First-principles data

Formula & Symmetry & System & Method & Remark & m$_e$* [m₀] \\
\hline
K2LiGaP2 & Ibam, No. 72 & - & PBEsol & doubtful & 0.72 \\
W$_3$SeS$_4$Te & Cm & - & r2SCAN+D3(BJ) & - & 0.57 \\
RbLi2AcBi2 & P-3m1 & - & r2SCAN & - & 0.82 \\
Cs$_4$IrS$_4$ & C2/m & - & HSE06 & not the ground state & 1.51 \\
ordered In$_{0.5}$Ga$_{0.5}$S & Cm & - & mBEEF & - & 0.37 \\
Sr$_2$Ca$_2$SbBiO & I4mm & - & r2SCAN & - & 0.21 \\
Na2CdSiS4 & I-42m & - & PBEsol & - & 0.29 \\
FrK$_2$Ag$_3$Bi$_2$ & R$\bar{3}$m & - & PBEsol & - & 0.19 \\
ordered MoS$_{0.5}$Te$_{1.5}$ & Pmn2$_1$ & 2D slab, 1 layer & rev-vdW-DF2 & - & 0.67 \\
GaVO4 & P2/c & - & PBEsol & - & 1.51 \\
BeZnCd$_2$SeTe$_3$ & Cm & - & SG4 & - & 0.12 \\
Cs$_3$KAg$_2$SbAs & Pm & - & r2SCAN & doubtful & 0.51 \\
CsRbCdPb & Ama2 & - & EV93 & - & 0.18 \\
Bi2OSF2 & Pmc21 & - & PBEsol & doubtful & 0.61 \\
ZrSnS$_4$ & C2/m & 2D slab, 1 layer & rVV10 & - & 0.76 \\
La$_2$H$_4$BrCl & P2/m & - & BEEF-vdW & - & 4.54 \\
ordered Hf$_{0.25}$Ti$_{0.75}$Se$_2$ & P1 & - & MS0 & doubtful & 1.39 \\
PdGeS$_2$Se & C2/m & - & rev-vdW-DF2 & - & 0.35 \\
PdGeS2Te & C2/m & - & LDA & - & 0.72 \\
Mg$_3$Lu$_2$ScN$_3$O$_3$ & C2/m & - & HISS & - & 0.30 \\
Cu2CdGeS3Se & Cm & - & PBEsol & doubtful: the gap is so narrow that the bands may be inverted & 0.06 \\
Ga$_6$PAs$_5$ & C2 & - & r2SCAN+SOC & - & 0.06 \\
CdHgSSe & Pmn2$_1$ & - & r2SCAN & - & 0.05 \\
Tl$_2$NiBr$_4$ & P4/mmm & - & r2SCAN & - & 0.97 \\